Simulation summary

We ran LDA on a (11-20)-oriented surface of trigonal NbWC in No. 156 (slab thickness = 4.6 Å) (remark: doubtful: it includes the strain energy of another functional's geometry) and found that its surface energy σ is 3.83 J m⁻². We ran GGA-PBEsol on a (001)-oriented surface of orthorhombic Ta2NbC3 in No. 71 (slab thickness = 14.1 Å) and found that its surface energy σ is 3.71 J m⁻². When a (001)-oriented surface of monoclinic MgSiO3 in No. 12 (slab thickness = 16.5 Å) is calculated with revPBE (remark: doubtful: it includes the strain energy of another functional's geometry), the surface energy σ is 1.53 J m⁻². When a (110)-oriented surface of CsCl-type LiAg (slab thickness = 4.4 Å) is calculated with GGA-PBEsol (remark: doubtful: it includes the strain energy of another functional's geometry), the surface energy σ is 0.72 J m⁻². When a (100)-oriented surface of tetragonal Ir2NiSi6 in No. 139 (slab thickness = 7.9 Å) is calculated with r²SCAN (remark: doubtful: it includes the strain energy of another functional's geometry), the surface energy σ is 1.49 J m⁻². We ran MACE-MPA-0 (machine-learned potential) on a (11-20)-oriented surface of rhombohedral ordered Cd0.8Hg0.2Te in No. 160 (slab thickness = 4.6 Å) and found that its surface energy σ is 0.13 J m⁻². We ran GGA-PBEsol on the (11-20) surface of GaAlAs2 in P3m1 (6.0 Å film) and found that its surface energy σ is 0.72 J m⁻². We ran EAM (force field) on a (001)-oriented surface of CrB-type ZrNi (slab thickness = 10.0 Å) and found that its surface energy σ is 2.03 J m⁻². When a (110)-oriented surface of cubic TaNiSi in No. 216 (slab thickness = 6.0 Å) is calculated with GGA-PBE (remark: doubtful: it includes the strain energy of another functional's geometry), the surface energy σ is 1.88 J m⁻². We ran SevenNet-l3i5 (machine-learned potential) on a (110)-oriented surface of orthorhombic TiTaSi4 in No. 22 (slab thickness = 8.3 Å) and found that its surface energy σ is 2.29 J m⁻². When a (11-20)-oriented surface of hexagonal PbS in No. 186 (slab thickness = 4.1 Å) is calculated with revPBE, the surface energy σ is 0.20 J m⁻². When a (100)-oriented surface of tetragonal TiNbO4 in No. 119 (slab thickness = 7.8 Å) is calculated with GGA-PBE (remark: doubtful: it includes the strain energy of another functional's geometry), the surface energy σ is 0.53 J m⁻². When a (100)-oriented surface of orthorhombic ZrGeO4 in No. 65 (slab thickness = 13.1 Å) is calculated with GGA-PBEsol, the surface energy σ is 0.89 J m⁻². We ran MACE-MPA-0 (machine-learned potential) on the (11-20) surface of ZrTiN2 in R-3m (4.7 Å film) and found that its surface energy σ is 2.59 J m⁻². When a (001)-oriented surface of orthorhombic CrB (slab thickness = 14.5 Å) is calculated with PET-OMat-S (machine-learned potential), the surface energy σ is 3.89 J m⁻². When a (100)-oriented surface of tetragonal LaVO4 in No. 141 (slab thickness = 11.3 Å) is calculated with r²SCAN (remark: doubtful: it includes the strain energy of another functional's geometry), the surface energy σ is 0.52 J m⁻².